First-principles data

formula, symmetry, theory, shear modulus [GPa], Young's modulus [GPa]
FeGa3 (iron trigallide), P42/mnm, DFT (r2SCAN), 75, 186